La₄GeAsSe₂ (space group Imma), Imma chemical order, 62% hetero-pairs; SevenNet-0 (machine-learned potential); enthalpy of formation: -1.7 eV/atom
Pt₄Ti₂HfSb₄ (space group Ama2); HSE; computed band-gap energy: 1.4 eV